First-principles data

Ta2Ti2GeSi in P4mm, +1.5% shear strain between [110] and [001] by PET-OMAD-S (machine-learned potential) (remark: without LO-TO splitting) => highest-frequency Γ mode without LO–TO splitting 394 cm⁻¹
ruthenium silicide (Ru3Si2) in P-3m1 by PET-OMAD-S (machine-learned potential) (remark: without LO-TO splitting) => highest-frequency Γ mode without LO–TO splitting 386 cm⁻¹
Ti-Nb-Mn compound TiNbMn4 in F-43m by SevenNet-0 (machine-learned potential) (remark: without LO-TO splitting) => highest-frequency Γ mode without LO–TO splitting 276 cm⁻¹
Al3InP2Sb2 in Cm, +2% biaxial strain in the (001) plane by HSE06 (remark: without LO-TO splitting) => highest-frequency Γ mode without LO–TO splitting 411 cm⁻¹
Rh-Ni compound Rh4Ni in I4/m, at 5 GPa by HSE03 (remark: without LO-TO splitting) => highest-frequency Γ mode without LO–TO splitting 236 cm⁻¹
Cu-Sn compound Cu4Sn in I4/m by PET-MAD-S 1.6 (machine-learned potential) (remark: without LO-TO splitting) => highest-frequency Γ mode without LO–TO splitting 194 cm⁻¹
Y4AsP2Se in P2/m, +1.5% biaxial strain in the (001) plane, other dimensions held by PBEsol (remark: without LO-TO splitting) => highest-frequency Γ mode without LO–TO splitting 294 cm⁻¹
BeCd2O3 in Imm2, -2.4% biaxial strain in the (001) plane by MACE-MPA-0+D3(BJ) (machine-learned potential) (remark: without LO-TO splitting) => highest-frequency Γ mode without LO–TO splitting 740 cm⁻¹
Hf-Cr-Mn compound Hf2CrMn3 in R-3m, +1.5% uniaxial strain along [1-100], other dimensions held by r²SCAN (remark: doubtful; without LO-TO splitting) => highest-frequency Γ mode without LO–TO splitting 337 cm⁻¹
Fe2Sb2O7 in C2/m by PET-OMat-S (machine-learned potential) (remark: not the ground state; doubtful: it relaxed to a cell whose proportions differ from the given one's by over 8%; without LO-TO splitting) => highest-frequency Γ mode without LO–TO splitting 865 cm⁻¹
Zn3HgSeTe3 in R3m, at 3 GPa by PBEsol (remark: without LO-TO splitting) => highest-frequency Γ mode without LO–TO splitting 231 cm⁻¹
La-Co-Sn compound La2CoSn in R3m by PBEsol (remark: without LO-TO splitting) => highest-frequency Γ mode without LO–TO splitting 191 cm⁻¹
magnesium cadmium zinc oxide (MgCdZn2O4) in I-42m by SevenNet-l3i5 (machine-learned potential) (remark: without LO-TO splitting) => highest-frequency Γ mode without LO–TO splitting 523 cm⁻¹
GaIn2AsSb2 in P3m1, +1.5% biaxial strain in the (0001) plane, other dimensions held by SG4 (remark: without LO-TO splitting) => highest-frequency Γ mode without LO–TO splitting 206 cm⁻¹
silver manganese oxide (AgMnO2) in C2/m, -2% biaxial strain in the (100) plane by PBEsol (remark: not the ground state; without LO-TO splitting) => highest-frequency Γ mode without LO–TO splitting 607 cm⁻¹
Cr-Fe-Pd compound CrFe2Pd2 in I4/mmm by PBEsol (remark: doubtful; without LO-TO splitting) => highest-frequency Γ mode without LO–TO splitting 248 cm⁻¹
potassium scandium iron oxide (KSc2FeO6) in R-3 by PBEsol (remark: without LO-TO splitting) => highest-frequency Γ mode without LO–TO splitting 730 cm⁻¹
TaTiSi in Cmcm by MACE-MPA-0 (machine-learned potential) (remark: without LO-TO splitting) => highest-frequency Γ mode without LO–TO splitting 459 cm⁻¹
FeB-type titanium monosilicide, +1.6% biaxial strain in the (100) plane, other dimensions held by HSE06 (remark: without LO-TO splitting) => highest-frequency Γ mode without LO–TO splitting 447 cm⁻¹
AuCu4Sb in F-43m by r²SCAN (remark: without LO-TO splitting) => highest-frequency Γ mode without LO–TO splitting 301 cm⁻¹
B4CO4 in I-4 by SevenNet-l3i5+D3(BJ) (machine-learned potential) (remark: without LO-TO splitting) => highest-frequency Γ mode without LO–TO splitting 1093 cm⁻¹
strontium gallate (SrGa2O4) in P21 by PBEsol (remark: without LO-TO splitting) => highest-frequency Γ mode without LO–TO splitting 763 cm⁻¹
nickel platinum antimonide (NiPtSb2) in P-3m1 by r²SCAN (remark: without LO-TO splitting) => highest-frequency Γ mode without LO–TO splitting 228 cm⁻¹
Rb2SeCl4I2 in I4/m by r²SCAN (remark: without LO-TO splitting) => highest-frequency Γ mode without LO–TO splitting 260 cm⁻¹
Ti3SeO5 in P31m by r2SCAN+D3(BJ) (remark: without LO-TO splitting) => highest-frequency Γ mode without LO–TO splitting 638 cm⁻¹
Rb3CuI2 in Immm, +1.5% biaxial strain in the (001) plane by LDA (remark: without LO-TO splitting) => highest-frequency Γ mode without LO–TO splitting 91 cm⁻¹
InSbS3 in Cmc21, +2.4% uniaxial strain along [010], other dimensions held by rVV10 (remark: without LO-TO splitting) => highest-frequency Γ mode without LO–TO splitting 292 cm⁻¹
Zn2Be2TeSe3 in Pm, -2% biaxial strain in the (100) plane by r²SCAN (remark: without LO-TO splitting) => highest-frequency Γ mode without LO–TO splitting 515 cm⁻¹
lithium gallium scandium oxide (Li2GaScO4) in I-4, on the lattice of Li2GaAlO4 by MACE-MPA-0 (machine-learned potential) (remark: without LO-TO splitting) => highest-frequency Γ mode without LO–TO splitting 662 cm⁻¹
Ga3AlN2As2 in P3m1 by HSE06 (remark: without LO-TO splitting) => highest-frequency Γ mode without LO–TO splitting 616 cm⁻¹
V-Mn compound V3Mn in P4/mmm by LDA (remark: without LO-TO splitting) => highest-frequency Γ mode without LO–TO splitting 343 cm⁻¹
Ca-Ni-Zn-Al compound CaNi3ZnAl in P2/m by PBEsol (remark: without LO-TO splitting) => highest-frequency Γ mode without LO–TO splitting 370 cm⁻¹